First-principles data

We ran r²SCAN on Ru substituting for Si at the Σ5 (310)[001] symmetric tilt grain boundary in fluorite NiSi2 (one solute atom per 0.92 nm²) (remark: not checked against measurements; may depend strongly on the coverage; the fracture surfaces are metastable; the cut leaves faces that lie above the crystal's plain ones) and found that its Rice-Wang change in the work of separation per solute atom (negative if embrittling) (solute at its most stable site on either fracture surface) is 0.64 eV, its change in the work of separation per area (solute at its most stable site on either fracture surface) is 0.11 J/m² and its free-surface segregation energy from a substitutional site in bulk NiSi2 (negative if bound) (solute at its most stable site on either fracture surface) is 0.20 eV.